First-principles data

compound & theory & remark & reaction threshold energy from thermochemistry at 0 K [eV] \\
\hline
gas-phase dissociative electron attachment e⁻ + MoO2(OiPr) → MoO2 + OiPr⁻ & ωB97M-V//ωB97X-D3(BJ) & not checked against measurements & 2.79 \\
gas-phase dissociative ionization e⁻ + AlMe(NHtBu) → Al(NHtBu)⁺ + CH3 + 2 e⁻ & r2SCAN-D4//ωB97X-D3(BJ) & not checked against measurements & 9.31 \\
gas-phase dissociative ionization e⁻ + InMe(tBu) → InMe⁺ + tBu + 2 e⁻ & r2SCAN-D4//ωB97X-D3(BJ) & not checked against measurements & 7.85 \\
gas-phase dissociative electron attachment e⁻ + Si(O)Me → SiO + CH3⁻ & ωB97M-V//ωB97X-D3(BJ) & not checked against measurements & 0.81 \\